{"compound": "HfNiGa", "space_group": "No. 189", "system": "r2SCAN structure", "method": "LAK", "ballistic conductance per unit area across the (0001) plane [×10¹⁵ S/m²]": 0.579, "ballistic conductance per unit area across the (10-10) plane [×10¹⁵ S/m²]": 0.0588, "ballistic conductance per unit area across the (11-20) plane [×10¹⁵ S/m²]": 0.0585, "ballistic conductance per unit area across the (10-11) plane [×10¹⁵ S/m²]": 0.502}
{"compound": "BaCuSn2", "space_group": "No. 63", "system": "r2SCAN structure, axes c < a < b", "method": "r2SCAN", "ballistic conductance per unit area across the (001) plane [×10¹⁵ S/m²]": 0.460, "ballistic conductance per unit area across the (100) plane [×10¹⁵ S/m²]": 0.434, "ballistic conductance per unit area across the (010) plane [×10¹⁵ S/m²]": 0.212, "ballistic conductance per unit area across the (110) plane [×10¹⁵ S/m²]": 0.433, "ballistic conductance per unit area across the (101) plane [×10¹⁵ S/m²]": 0.418, "ballistic conductance per unit area across the (011) plane [×10¹⁵ S/m²]": 0.454}
{"compound": "Pd2Be", "space_group": "No. 139", "system": "r2SCAN structure", "method": "r2SCAN", "ballistic conductance per unit area across the (001) plane [×10¹⁵ S/m²]": 0.756, "ballistic conductance per unit area across the (100) plane [×10¹⁵ S/m²]": 0.853, "ballistic conductance per unit area across the (110) plane [×10¹⁵ S/m²]": 0.849, "ballistic conductance per unit area across the (101) plane [×10¹⁵ S/m²]": 0.830, "ballistic conductance per unit area across the (111) plane [×10¹⁵ S/m²]": 0.852}
{"compound": "SrPd5", "space_group": "No. 191", "method": "PBEsol", "remark": "not checked against measurements", "ballistic conductance per unit area across the (0001) plane [×10¹⁵ S/m²]": 0.873, "ballistic conductance per unit area across the (10-10) plane [×10¹⁵ S/m²]": 0.615, "ballistic conductance per unit area across the (11-20) plane [×10¹⁵ S/m²]": 0.627, "ballistic conductance per unit area across the (10-11) plane [×10¹⁵ S/m²]": 0.844, "mean ballistic G/A, averaged over all planes [×10¹⁵ S/m²]": 0.764}
{"compound": "Rh2Si", "space_group": "No. 62", "method": "TASK", "remark": "not checked against measurements", "ballistic conductance per unit area across the (111) plane [×10¹⁵ S/m²]": 0.518, "mean ballistic G/A, averaged over all planes [×10¹⁵ S/m²]": 0.544}
{"compound": "Mo3CoB3", "space_group": "Cmcm", "system": "r2SCAN structure, axes a < b < c", "method": "r2SCAN", "ballistic conductance per unit area across the (001) plane [×10¹⁵ S/m²]": 0.528, "ballistic conductance per unit area across the (100) plane [×10¹⁵ S/m²]": 0.503, "ballistic conductance per unit area across the (010) plane [×10¹⁵ S/m²]": 0.376, "ballistic conductance per unit area across the (110) plane [×10¹⁵ S/m²]": 0.495, "ballistic conductance per unit area across the (101) plane [×10¹⁵ S/m²]": 0.507, "ballistic conductance per unit area across the (011) plane [×10¹⁵ S/m²]": 0.456}
{"compound": "YPt2B", "space_group": "No. 180", "system": "r2SCAN structure", "method": "r2SCAN", "ballistic conductance per unit area across the (0001) plane [×10¹⁵ S/m²]": 0.145, "ballistic conductance per unit area across the (10-10) plane [×10¹⁵ S/m²]": 0.0980, "ballistic conductance per unit area across the (11-20) plane [×10¹⁵ S/m²]": 0.0978, "ballistic conductance per unit area across the (10-11) plane [×10¹⁵ S/m²]": 0.116}
{"compound": "YAlSi", "space_group": "No. 63", "system": "r2SCAN structure, axes a < c < b", "method": "PBEsol", "ballistic conductance per unit area across the (111) plane [×10¹⁵ S/m²]": 0.437}
{"compound": "ε-Cu3Sn", "space_group": "Pmmn", "system": "r2SCAN structure, axes a < c < b", "method": "HSE06", "ballistic conductance per unit area across the (001) plane [×10¹⁵ S/m²]": 0.713, "ballistic conductance per unit area across the (100) plane [×10¹⁵ S/m²]": 0.734, "ballistic conductance per unit area across the (010) plane [×10¹⁵ S/m²]": 0.776, "ballistic conductance per unit area across the (110) plane [×10¹⁵ S/m²]": 0.778, "ballistic conductance per unit area across the (101) plane [×10¹⁵ S/m²]": 0.765, "ballistic conductance per unit area across the (011) plane [×10¹⁵ S/m²]": 0.738}
{"compound": "ScNiSn", "space_group": "No. 62", "system": "r2SCAN structure, axes b < a < c", "method": "HSE06", "ballistic conductance per unit area across the (001) plane [×10¹⁵ S/m²]": 0.324, "ballistic conductance per unit area across the (100) plane [×10¹⁵ S/m²]": 0.431, "ballistic conductance per unit area across the (010) plane [×10¹⁵ S/m²]": 0.500, "ballistic conductance per unit area across the (110) plane [×10¹⁵ S/m²]": 0.478, "ballistic conductance per unit area across the (101) plane [×10¹⁵ S/m²]": 0.398, "ballistic conductance per unit area across the (011) plane [×10¹⁵ S/m²]": 0.464}
{"compound": "LaRh3", "space_group": "No. 194", "system": "r2SCAN structure", "method": "r2SCAN", "ballistic conductance per unit area across the (0001) plane [×10¹⁵ S/m²]": 0.465, "ballistic conductance per unit area across the (10-10) plane [×10¹⁵ S/m²]": 0.560, "ballistic conductance per unit area across the (11-20) plane [×10¹⁵ S/m²]": 0.585, "ballistic conductance per unit area across the (10-11) plane [×10¹⁵ S/m²]": 0.565}
{"compound": "C54 TiGe2", "space_group": "Fddd", "system": "with a the shortest axis and c the longest", "method": "r2SCAN", "remark": "not checked against measurements", "ballistic conductance per unit area across the (001) plane [×10¹⁵ S/m²]": 0.474, "ballistic conductance per unit area across the (100) plane [×10¹⁵ S/m²]": 0.574, "ballistic conductance per unit area across the (010) plane [×10¹⁵ S/m²]": 0.496, "ballistic conductance per unit area across the (110) plane [×10¹⁵ S/m²]": 0.554, "ballistic conductance per unit area across the (101) plane [×10¹⁵ S/m²]": 0.543, "ballistic conductance per unit area across the (011) plane [×10¹⁵ S/m²]": 0.526}
{"compound": "TiP-type HfAs", "system": "r2SCAN structure", "method": "HSE06", "ballistic conductance per unit area across the (0001) plane [×10¹⁵ S/m²]": 0.210, "ballistic conductance per unit area across the (10-10) plane [×10¹⁵ S/m²]": 0.284, "ballistic conductance per unit area across the (11-20) plane [×10¹⁵ S/m²]": 0.288, "ballistic conductance per unit area across the (10-11) plane [×10¹⁵ S/m²]": 0.280}
{"compound": "L21 Cu2TiAl", "method": "TASK", "remark": "not checked against measurements", "ballistic conductance per unit area across the (001) plane [×10¹⁵ S/m²]": 0.602, "ballistic conductance per unit area across the (110) plane [×10¹⁵ S/m²]": 0.644, "ballistic conductance per unit area across the (111) plane [×10¹⁵ S/m²]": 0.690, "mean ballistic G/A, averaged over all planes [×10¹⁵ S/m²]": 0.653}
{"compound": "MoPt", "space_group": "Pmma", "method": "LAK", "remark": "not checked against measurements", "ballistic conductance per unit area across the (001) plane [×10¹⁵ S/m²]": 0.402, "ballistic conductance per unit area across the (100) plane [×10¹⁵ S/m²]": 0.693, "ballistic conductance per unit area across the (010) plane [×10¹⁵ S/m²]": 0.802, "ballistic conductance per unit area across the (110) plane [×10¹⁵ S/m²]": 0.847, "ballistic conductance per unit area across the (101) plane [×10¹⁵ S/m²]": 0.606, "ballistic conductance per unit area across the (011) plane [×10¹⁵ S/m²]": 0.756}
{"compound": "Y2Au2In", "space_group": "P4/mbm", "system": "r2SCAN structure", "method": "LAK", "ballistic conductance per unit area across the (001) plane [×10¹⁵ S/m²]": 0.624, "ballistic conductance per unit area across the (100) plane [×10¹⁵ S/m²]": 0.305, "ballistic conductance per unit area across the (110) plane [×10¹⁵ S/m²]": 0.296, "ballistic conductance per unit area across the (101) plane [×10¹⁵ S/m²]": 0.601, "ballistic conductance per unit area across the (111) plane [×10¹⁵ S/m²]": 0.578}
{"compound": "InTaSe2", "space_group": "P-6m2", "system": "r2SCAN structure", "method": "r2SCAN", "remark": "the lattice has imaginary phonons at 295 K in one or more functionals", "ballistic conductance per unit area across the (0001) plane [×10¹⁵ S/m²]": 0.226, "ballistic conductance per unit area across the (10-10) plane [×10¹⁵ S/m²]": 0.351, "ballistic conductance per unit area across the (11-20) plane [×10¹⁵ S/m²]": 0.351, "ballistic conductance per unit area across the (10-11) plane [×10¹⁵ S/m²]": 0.356}
{"compound": "FeB-type HfSi", "space_group": "Pnma", "method": "PBEsol", "remark": "not checked against measurements", "ballistic conductance per unit area across the (001) plane [×10¹⁵ S/m²]": 0.232, "ballistic conductance per unit area across the (100) plane [×10¹⁵ S/m²]": 0.242, "ballistic conductance per unit area across the (010) plane [×10¹⁵ S/m²]": 0.255, "ballistic conductance per unit area across the (110) plane [×10¹⁵ S/m²]": 0.249, "ballistic conductance per unit area across the (101) plane [×10¹⁵ S/m²]": 0.242, "ballistic conductance per unit area across the (011) plane [×10¹⁵ S/m²]": 0.253}
{"compound": "NbNiTe5", "space_group": "No. 63", "system": "r2SCAN structure, axes a < b < c", "method": "HSE06", "remark": "without dispersion, so weakly bound layers or chains may lie too far apart", "ballistic conductance per unit area across the (001) plane [×10¹⁵ S/m²]": 0.194, "ballistic conductance per unit area across the (100) plane [×10¹⁵ S/m²]": 0.281, "ballistic conductance per unit area across the (010) plane [×10¹⁵ S/m²]": 0.0588, "ballistic conductance per unit area across the (110) plane [×10¹⁵ S/m²]": 0.272, "ballistic conductance per unit area across the (101) plane [×10¹⁵ S/m²]": 0.278, "ballistic conductance per unit area across the (011) plane [×10¹⁵ S/m²]": 0.137}
{"compound": "YNi2Si2", "space_group": "No. 139", "system": "r2SCAN structure", "method": "r2SCAN", "ballistic conductance per unit area across the (001) plane [×10¹⁵ S/m²]": 0.787, "ballistic conductance per unit area across the (100) plane [×10¹⁵ S/m²]": 0.670, "ballistic conductance per unit area across the (110) plane [×10¹⁵ S/m²]": 0.640, "ballistic conductance per unit area across the (101) plane [×10¹⁵ S/m²]": 0.714, "ballistic conductance per unit area across the (111) plane [×10¹⁵ S/m²]": 0.669}
{"compound": "Nb5Cu4Si4", "space_group": "No. 87", "system": "r2SCAN structure", "method": "PBEsol", "ballistic conductance per unit area across the (001) plane [×10¹⁵ S/m²]": 0.305, "ballistic conductance per unit area across the (100) plane [×10¹⁵ S/m²]": 0.254, "ballistic conductance per unit area across the (110) plane [×10¹⁵ S/m²]": 0.260, "ballistic conductance per unit area across the (101) plane [×10¹⁵ S/m²]": 0.301, "ballistic conductance per unit area across the (111) plane [×10¹⁵ S/m²]": 0.296}
{"compound": "C15 Laves phase BaPt2", "system": "r2SCAN structure", "method": "LAK", "ballistic conductance per unit area across the (001) plane [×10¹⁵ S/m²]": 0.328, "ballistic conductance per unit area across the (110) plane [×10¹⁵ S/m²]": 0.328, "ballistic conductance per unit area across the (111) plane [×10¹⁵ S/m²]": 0.322}
{"compound": "SnNb3S6", "space_group": "No. 182", "system": "r2SCAN structure", "method": "r2SCAN + spin-orbit coupling", "ballistic conductance per unit area across the (0001) plane [×10¹⁵ S/m²]": 0.0512, "ballistic conductance per unit area across the (10-10) plane [×10¹⁵ S/m²]": 0.251, "ballistic conductance per unit area across the (11-20) plane [×10¹⁵ S/m²]": 0.251, "ballistic conductance per unit area across the (10-11) plane [×10¹⁵ S/m²]": 0.238}
{"compound": "LaAg3Al2", "space_group": "No. 191", "system": "r2SCAN structure", "method": "HSE06", "ballistic conductance per unit area across the (0001) plane [×10¹⁵ S/m²]": 0.544, "ballistic conductance per unit area across the (10-10) plane [×10¹⁵ S/m²]": 0.454, "ballistic conductance per unit area across the (11-20) plane [×10¹⁵ S/m²]": 0.465, "ballistic conductance per unit area across the (10-11) plane [×10¹⁵ S/m²]": 0.562}
{"compound": "B2 ScRu", "method": "TASK", "remark": "not checked against measurements", "ballistic conductance per unit area across the (001) plane [×10¹⁵ S/m²]": 1.02, "ballistic conductance per unit area across the (110) plane [×10¹⁵ S/m²]": 1.16, "ballistic conductance per unit area across the (111) plane [×10¹⁵ S/m²]": 1.22, "mean ballistic G/A, averaged over all planes [×10¹⁵ S/m²]": 1.14}
{"compound": "LaNi2In", "space_group": "Pmma", "system": "r2SCAN structure, axes b < a < c", "method": "HSE06", "ballistic conductance per unit area across the (001) plane [×10¹⁵ S/m²]": 0.360, "ballistic conductance per unit area across the (100) plane [×10¹⁵ S/m²]": 0.426, "ballistic conductance per unit area across the (010) plane [×10¹⁵ S/m²]": 0.443, "ballistic conductance per unit area across the (110) plane [×10¹⁵ S/m²]": 0.449, "ballistic conductance per unit area across the (101) plane [×10¹⁵ S/m²]": 0.389, "ballistic conductance per unit area across the (011) plane [×10¹⁵ S/m²]": 0.452}
{"compound": "NaSnS2", "space_group": "No. 166", "system": "r2SCAN structure", "method": "r2SCAN + spin-orbit coupling", "remark": "the lattice has imaginary phonons at 295 K in one or more functionals", "ballistic conductance per unit area across the (0001) plane [×10¹⁵ S/m²]": 0.255, "ballistic conductance per unit area across the (10-10) plane [×10¹⁵ S/m²]": 0.416, "ballistic conductance per unit area across the (11-20) plane [×10¹⁵ S/m²]": 0.419, "ballistic conductance per unit area across the (10-11) plane [×10¹⁵ S/m²]": 0.409}
{"compound": "LaAuGe", "space_group": "No. 186", "system": "r2SCAN structure", "method": "LAK", "ballistic conductance per unit area across the (0001) plane [×10¹⁵ S/m²]": 0.0456, "ballistic conductance per unit area across the (10-10) plane [×10¹⁵ S/m²]": 0.0921, "ballistic conductance per unit area across the (11-20) plane [×10¹⁵ S/m²]": 0.0919, "ballistic conductance per unit area across the (10-11) plane [×10¹⁵ S/m²]": 0.0872}
{"compound": "La2CuGe6", "space_group": "Amm2", "system": "r2SCAN structure, axes b < a < c", "method": "PBEsol", "ballistic conductance per unit area across the (111) plane [×10¹⁵ S/m²]": 0.327}
{"compound": "Sr5Sn3", "space_group": "No. 140", "system": "r2SCAN structure", "method": "PBEsol", "remark": "the structure isn't fully relaxed", "ballistic conductance per unit area across the (001) plane [×10¹⁵ S/m²]": 0.0345, "ballistic conductance per unit area across the (100) plane [×10¹⁵ S/m²]": 0.0543, "ballistic conductance per unit area across the (110) plane [×10¹⁵ S/m²]": 0.0552, "ballistic conductance per unit area across the (101) plane [×10¹⁵ S/m²]": 0.0529, "ballistic conductance per unit area across the (111) plane [×10¹⁵ S/m²]": 0.0541}
{"compound": "PtHg", "space_group": "No. 123", "system": "r2SCAN structure", "method": "PBEsol", "ballistic conductance per unit area across the (001) plane [×10¹⁵ S/m²]": 0.806, "ballistic conductance per unit area across the (100) plane [×10¹⁵ S/m²]": 0.599, "ballistic conductance per unit area across the (110) plane [×10¹⁵ S/m²]": 0.517, "ballistic conductance per unit area across the (101) plane [×10¹⁵ S/m²]": 0.608, "ballistic conductance per unit area across the (111) plane [×10¹⁵ S/m²]": 0.586}
{"compound": "ZrCo3B2", "space_group": "No. 191", "method": "TASK", "remark": "not checked against measurements; the lattice has imaginary phonons at 295 K in one or more functionals", "ballistic conductance per unit area across the (0001) plane [×10¹⁵ S/m²]": 1.01, "ballistic conductance per unit area across the (10-10) plane [×10¹⁵ S/m²]": 0.397, "ballistic conductance per unit area across the (11-20) plane [×10¹⁵ S/m²]": 0.393, "ballistic conductance per unit area across the (10-11) plane [×10¹⁵ S/m²]": 0.876, "mean ballistic G/A, averaged over all planes [×10¹⁵ S/m²]": 0.661}